First-principles data

[r2SCAN] α-quartz SiO2 in P3_221, S_{O}-Na_{i} complex, lowest formation energy configuration for each q (remark: depends on the cell's size; not checked against measurements): rate of change with pressure of ET − EV for the (0/-1) level = 6 meV/GPa, pressure coefficient of EC − ε(0/-1) = 87 meV/GPa